| Compound | Space group | Functional | Result |
|---|---|---|---|
| ZnWO4 | P2/c | DFT (r2SCAN) | shortest W–O distance 1.79 Å; shortest Zn–O distance 2.03 Å |
| ErNiB4 | Pbam | DFT (r2SCAN) | nearest-neighbour B–B distance 1.71 Å; shortest Ni–B distance 2.20 Å; shortest Er–B distance 2.56 Å |
| V5Ba5O14 | #12 | r2SCAN+U | shortest V–O distance 1.69 Å; shortest Ba–O distance 2.62 Å |
| Rh3RuTi4 | #123 | DFT (r2SCAN) | shortest Ti–Rh distance 2.66 Å; shortest Ti–Ru distance 2.66 Å |
| DyFeC2 | Amm2 | DFT (r2SCAN) | nearest-neighbour C–C distance 1.41 Å; shortest Fe–C distance 1.91 Å; shortest Dy–C distance 2.59 Å |
| Cu2LuSi2 | #139 | DFT (r2SCAN) | nearest-neighbour Si–Si distance 2.31 Å; shortest Cu–Si distance 2.35 Å; shortest Lu–Si distance 2.98 Å |
| Ba2NiZn | Amm2 | r2SCAN+rVV10 | shortest Ni–Zn distance 2.44 Å; shortest Ba–Ni distance 3.12 Å; shortest Ba–Zn distance 3.28 Å |
| BaFe4O7 | P63/m | r2SCAN+U | shortest Fe–O distance 1.86 Å; shortest Ba–O distance 2.85 Å |
| CuGdAs2 | #129 | DFT (r2SCAN) | shortest Cu–As distance 2.49 Å; nearest-neighbour As–As distance 2.76 Å; shortest Gd–As distance 2.97 Å |
| Cd3Ca5Sr | #193 | DFT (r2SCAN) | shortest Ca–Cd distance 3.21 Å; nearest-neighbour Ca–Ca distance 3.57 Å; nearest-neighbour Sr–Sr distance 3.57 Å |
| Gd2BaO4 | #62 | DFT (r2SCAN) | shortest Gd–O distance 2.28 Å; shortest Ba–O distance 2.73 Å |
| NbMnCa2O6 | #14 | DFT (r2SCAN) | shortest Mn–O distance 1.89 Å; shortest Nb–O distance 1.97 Å; shortest Ca–O distance 2.34 Å |
| AuNd2P2O | #12 | DFT (r2SCAN) | nearest-neighbour P–P distance 2.21 Å; shortest Nd–O distance 2.37 Å; shortest Au–P distance 2.41 Å |
| trigonal Ge2Sb2Te5 | - | r2SCAN+rVV10 | shortest Ge–Te distance 2.81 Å; shortest Sb–Te distance 2.99 Å |
| OsNi3Pm2Ge4 | #115 | DFT (r2SCAN) | shortest Ni–Ge distance 2.38 Å; shortest Os–Ge distance 2.45 Å; shortest Pm–Ni distance 3.13 Å |
| Ta3SiC2 | #194 | DFT (r2SCAN) | shortest Ta–C distance 2.19 Å; shortest Ta–Si distance 2.66 Å |
| WVO4 | #65 | DFT (r2SCAN) | shortest W–O distance 1.91 Å; shortest V–O distance 1.99 Å |
| NpB2C | #166 | DFT (r2SCAN) | shortest B–C distance 1.48 Å; shortest Np–C distance 2.49 Å |
| C3H4CuN3S | P21/c | r2SCAN+rVV10 | shortest C–H distance 1.08 Å; shortest C–N distance 1.31 Å; shortest C–S distance 1.73 Å; shortest Cu–N distance 2.01 Å |
| Ni2MgO4 | #141 | DFT (r2SCAN) | shortest Ni–O distance 1.89 Å; shortest Mg–O distance 1.96 Å |
| BaSr2Ir | Cm | r2SCAN+rVV10 | shortest Ba–Ir distance 2.93 Å; shortest Sr–Ir distance 2.94 Å |
| V15TiO24 | #1 | r2SCAN+U | shortest Ti–O distance 1.88 Å; shortest V–O distance 1.92 Å |
| calcium ferrite-type Sc2SrO4 | - | DFT (r2SCAN) | shortest Sc–O distance 2.08 Å; shortest Sr–O distance 2.52 Å |
| Bi4Se2S | #166 | r2SCAN+rVV10 | shortest Bi–Se distance 2.88 Å; shortest Bi–S distance 2.99 Å; nearest-neighbour Bi–Bi distance 3.00 Å |